Calculated properties

[r2SCAN+U] K2MnU3O11 [R-3c]: max. phonon frequency = 815 cm^-1, average phonon frequency = 296 cm^-1, Debye temp. (from avg. phonon frequency) = 568 K, largest phonon DOS gap = 64 cm^-1, phonon zero-point energy E_ZP = 55.1 meV/atom, specific heat at constant volume at 298 K = 0.340 kJ/(kg K)